First-principles data

crystal & space group & functional & result \\
\hline
yttrium oxytelluride & I4/mmm, no. 139 & HSE06@PBE & theoretical energy gap 1.7 eV \\
cesium lead fluoride & Amm2, no. 38 & vdW-DF-cx & E_f -2.7 eV/atom \\